Q: What does DFT (r2SCAN) give for V in Im-3m?
A: The 11 component of the elastic stiffness tensor in Voigt notation is 280 GPa, the 12 component of the elastic stiffness tensor in Voigt notation is 151 GPa and the 44 component of the elastic stiffness tensor in Voigt notation is 16.9 GPa.
When it is measured, the C11 is 228 GPa (single crystal), the C12 is 119 GPa (cubic, single crystal, 293 K) and the C44 is 43.2 GPa (bcc, 298 K).